* B20 NiSi in P2_13, cubic, Be substituting for Ni (Be_{Ni}), 1/16 substitution: DFT (LDA) N(E) within ~0.4 eV of EF 0.386 states/eV per atom
* ordered In0.75Al0.25As in Pm, monoclinic, neutral As vacancy (V_{As}) (site 2 of 8), 32 atoms per supercell, pure elements as reference: DFT-HSE06 (remark: doubtful: it includes the strain energy of another functional's geometry) formation energy 2.70 eV
* (001)-oriented Bi2In2Au3 surface in C2/m, monoclinic, film thickness 17.2 Å: DFT-PBEsol N(E) within ~0.2 eV of EF 0.370 states/eV per atom
* Sn4Co3FeLa4N4 in I-42m, tetragonal: DFT-PBEsol magnetization M 0.20 μB per atom
* (001)-oriented Al2NiSc surface in Cmcm, orthorhombic, film thickness 16.6 Å: DFT-r2SCAN surface energy γ 2.08 J/m2
* (110)-oriented FeNaFr2Cl6 surface in Fm-3m, cubic, film thickness 14.6 Å: r²SCAN+rVV10 (remark: doubtful: it includes the strain energy of another functional's geometry) surface energy γ 0.32 J/m2
* Li2OsCl6 in R-3: N12-SX largest local spin magnetic moment μ_spin 1.641 Bohr magnetons
* PtNiRh3Ir2 in P-1, triclinic: DFT (LDA) (remark: doubtful: it includes the strain energy of another functional's geometry) energy of mixing ΔE_mix (reference states: Ir2Rh3Pt2 and Ir2Rh3Ni2, both in space group C2/m) 1.164 meV per atom
* OsFrF6 in R-3, rhombohedral: AM05 theoretical widest DOS gap near the Fermi level EF 1.179 eV, theoretical energy gap between occupied and unoccupied states 1.179 eV
* BiSbTe3 in R3m, rhombohedral: r²SCAN+D4 theoretical Eg 0.47 eV
* ordered GaGeTe0.75S0.25 in Pm, monoclinic: PET-OMat-S+D3(BJ) (machine-learned potential) E_form -0.26 eV per atom
* TiAl2 in I41/amd, (001) surface, 6.0 Å film: EAM (force field) surface energy γ 1.08 J/m2